Simulation summary

Hf2B3 [Cmcm, orthorhombic], (100)-oriented surface, 3.4-Å-thick slab | PET-MAD-S 1.6 (machine-learned potential) | E_surf: 3.62 J m⁻²
Sr4ZnIn3 [P4/mmm, tetragonal], (110)-oriented surface, 8.3-Å-thick slab | HSE06 (remark: doubtful: it includes the strain energy of another functional's geometry) | E_surf: 0.55 J m⁻²